DFT results

In2SbBi [I-42d], neutral Bi vacancy, 32-atom cell, from the pure elements by r2SCAN meta-GGA (remark: doubtful) -> E_f 2.39 eV
Ca5Bi3 [No. 193], neutral Bi vacancy defect, 32-atom supercell, Ca-rich conditions by SevenNet-l3i5 (machine-learned potential) -> E_f -0.02 eV
In3Ga3Al2P8 [P-4], neutral Ga-on-In antisite (site 2 of 2), 32-atom cell, from the pure elements by DFT (PBEsol) -> E_f -0.35 eV
HfPtS2Se2 [No. 164], neutral Pt-on-S antisite, 24-atom supercell, referenced to the pure elements by r²SCAN-L (remark: doubtful: it includes the strain energy of another functional's geometry) -> E_f 1.89 eV
ZrTiMoCu [No. 216], neutral Ti-on-Mo antisite, 32-atom supercell, referenced to the pure elements by DFT (PBEsol) -> E_f 0.41 eV
BaMo6Te8 [R-3], neutral Mo vacancy, 30-atom cell, from the pure elements by DFT-LDA (remark: doubtful: it includes the strain energy of another functional's geometry) -> E_f 2.14 eV
Nb2Sn [No. 139], neutral Nb vacancy defect, 27-atom supercell, Nb-rich conditions by OFR2 (remark: doubtful: it includes the strain energy of another functional's geometry) -> E_f 2.20 eV
ordered Sc0.25Ga0.5Al0.25N [No. 38], neutral Al vacancy defect, 32-atom supercell, referenced to the pure elements by r²SCAN+D3(BJ)-ATM -> E_f 9.12 eV
Pd3Ge [No. 140], neutral Pd vacancy defect (12-fold site), 32-atom supercell, Ge-rich conditions by r2SCAN meta-GGA -> E_f 0.82 eV
PtPdAuBi [No. 216], neutral Au vacancy defect, 32-atom supercell, referenced to the pure elements by PET-OMAD-S (machine-learned potential) -> E_f 0.73 eV
In3Se2S [No. 12], neutral S-on-Se antisite (site 2 of 2), 36-atom supercell, referenced to the pure elements by MACE-MPA-0+D3(BJ) (machine-learned potential) -> E_f -0.18 eV
La3ScSn12 [No. 123], neutral interstitial N, 32-atom supercell, referenced to the pure elements by r2SCAN meta-GGA -> E_f 0.22 eV
ZrPd9Sb2 [No. 123], neutral Pd vacancy defect (site 3 of 4), 24-atom supercell, referenced to the pure elements by DFT (PBEsol) -> E_f 1.18 eV
TaMoSSe3 [No. 156], neutral interstitial Ta, 48-atom supercell, referenced to the pure elements by rVV10 -> E_f 0.55 eV
Mg3HgS4 [Cmmm], neutral Hg-on-S antisite (next to 2 Hg and 4 Mg), 32-atom cell, from the pure elements by PET-OMAD-S (machine-learned potential) -> E_f 2.77 eV
Ca2Ni4AlSi3 [No. 115], neutral Si-on-Ni antisite (site 1 of 3), 30-atom supercell, referenced to the pure elements by HSE06 hybrid DFT (remark: doubtful: it includes the strain energy of another functional's geometry) -> E_f 0.33 eV
Ga3Al3P4Sb2 [No. 8], neutral Al vacancy defect (site 3 of 3), 36-atom supercell, referenced to the pure elements by r2SCAN meta-GGA -> E_f 3.13 eV
AsP3 [No. 146], neutral P vacancy defect, 36-atom supercell, As-rich conditions by r2SCAN meta-GGA -> E_f 2.02 eV
Al3N2As [No. 156], neutral N vacancy defect (site 1 of 4), 48-atom supercell, referenced to the pure elements by DFT-LDA (remark: doubtful: it includes the strain energy of another functional's geometry) -> E_f 3.73 eV
Ni4AuAgIn6 [P2/m], neutral Au-on-In antisite (next to 1 Ag, 1 Au, 3 In and 4 Ni), 36-atom cell, from the pure elements by r2SCAN meta-GGA -> E_f 0.51 eV
MgCd6Se6Te [R3m], neutral Cd vacancy (site 6 of 6), 42-atom cell, from the pure elements by SCAN (remark: doubtful: it includes the strain energy of another functional's geometry) -> E_f 3.83 eV
La2Y3ScTe6 [No. 2], neutral La vacancy defect, 36-atom supercell, referenced to the pure elements by MACE-MPA-0 (machine-learned potential) -> E_f 0.95 eV
Zr2TiC2 [No. 12], neutral Zr vacancy defect (5-fold site), 30-atom supercell, referenced to the pure elements by DFT (PBEsol) -> E_f 7.34 eV
SrGeN2 [No. 14], neutral interstitial Ge, 32-atom supercell, referenced to the pure elements by DFT (PBEsol) -> E_f 3.85 eV
PbSn2S2Se [No. 4], neutral Se-on-S antisite, 24-atom supercell, referenced to the pure elements by HSE06 hybrid DFT (remark: doubtful: it includes the strain energy of another functional's geometry) -> E_f 0.00 eV
Y3Sc2 [R-3m], neutral Y-on-Sc antisite, 35-atom cell, Y-rich by DFT (PBEsol) -> E_f 0.10 eV
Zr8Bi [I4/mmm], neutral Bi interstitial, 27-atom cell, Zr-rich by DFT-LDA (remark: doubtful: it includes the strain energy of another functional's geometry) -> E_f 3.15 eV
ordered In0.125Ga0.75Al0.125N [No. 216], neutral interstitial In, 32-atom supercell, referenced to the pure elements by SevenNet-0+D3(BJ) (machine-learned potential) -> E_f 7.58 eV
Co3Al3Si [No. 166], neutral interstitial Si, 28-atom supercell, referenced to the pure elements by r2SCAN meta-GGA -> E_f -0.29 eV
Sn3Ge4Si5 [No. 1], neutral Ge vacancy defect (site 4 of 4), 24-atom supercell, referenced to the pure elements by rev-vdW-DF2 (remark: doubtful: it includes the strain energy of another functional's geometry) -> E_f 1.00 eV
Y4Ga2O [I4/mmm], neutral Ga vacancy, 35-atom cell, from the pure elements by MACE-MPA-0 (machine-learned potential) -> E_f 2.32 eV
Rb2CaAgF6 [No. 123], neutral F vacancy defect (next to 2 Ca), 30-atom supercell, referenced to the pure elements by DFT (PBEsol) -> E_f 2.74 eV